Computed values

formula; symmetry; case; theory; mean outward displacement of first-shell atoms from the defect site [angstrom]; largest atomic shift in the host crystal [angstrom]
RuIrO4; P-42_1m; neutral Ir-site vacancy (VIr), 24-atom cell; r2SCAN meta-GGA; 0.154; 0.234
Al4AsSb3; I-42m; neutral Sb-site vacancy (VSb) (site 2 of 2), 32-atom cell; r2SCAN meta-GGA; -0.271; 0.368
Na2BrCl; P4/mmm; neutral Cl on the Br site (ClBr), 32-atom cell; DFT (PBEsol); -0.067; 0.068
SnMgO2; P2_1/m; neutral O-site vacancy (VO) (next to 3 Mg and 1 Sn), 32-atom cell; DFT (PBEsol); 0.000; 0.520
CdHgTe2; P3m1; neutral Hg on the Cd site (HgCd), 36-atom cell; DFT (PBEsol); 0.005; 0.010
SnC; P63mc; neutral Sn-on-C antisite (site 1 of 3), 36-atom cell; DFT (PBEsol); 0.380; 0.381
In2Ga2AlN5; R3m; neutral Ga-site vacancy (VGa) (site 2 of 2), 40-atom cell; DFT-LDA; 0.122; 0.138
NbWSe4; P-6m2; neutral Se-on-W antisite, 24-atom cell; PBE+D3(BJ); 0.107; 0.175
Si2GeN4; P2_1/m; neutral Ge-site vacancy (VGe), 28-atom cell; r2SCAN meta-GGA; 0.081; 0.213
Au2P3; C2/m; neutral P-site vacancy (VP) (3-fold site), 30-atom cell; DFT (PBEsol); -0.207; 0.217
SnPtS2Se2; Pm; neutral Se-site vacancy (VSe) (site 2 of 4), 24-atom cell; PBE+D3(BJ); -0.034; 0.690
PbSnS2; Amm2; neutral S on the Pb site (SPb), 24-atom cell; r2SCAN meta-GGA; 0.061; 0.183